Computed values

Compound, Symmetry, Case, Functional, Remark, Formation energy [eV per atom], experiment
Mn2Al, "P-62m, hexagonal", -, SCAN+rVV10, doubtful: it includes the strain energy of another functional's geometry, 0.05, -
Cs3NaPd2H4, Amm2, -, PET-MAD-S 1.6+D3(BJ) (machine-learned potential), -, -0.22, -
Ti2TeSe, P-6m2, -, SevenNet-l3i5 (machine-learned potential), -, -0.86, -
Ti5Ta, P-62m, -, r²SCAN+SOC, -, 0.06, -
NbS2, "R3m, rhombohedral", -, rev-vdW-DF2, -, -1.21, NbS2 (phase not stated): formation enthalpy -356 kJ/mol (298.15 K)
BaSrPt2O6, "P3m1, trigonal", -, MS2, doubtful: it includes the strain energy of another functional's geometry, -1.66, -
Ba4SrCaN2Bi2, "Cmmm, orthorhombic", -, SOGGA, -, -0.85, -
BaCaZnSe3, "P1, triclinic", "P1-type order, 67% pairs of dissimilar atoms", MACE-MPA-0 (machine-learned potential), -, -1.51, -